Ge transport along the (11-21)/[1-100] symmetric tilt grain boundary in hexagonal close-packed Ru was studied in PBEsol (remark: the same calculation in r2SCAN missed its lab check), where its energy of the segregated solute minus that at its most stable site in bulk Ru equals -0.73 eV.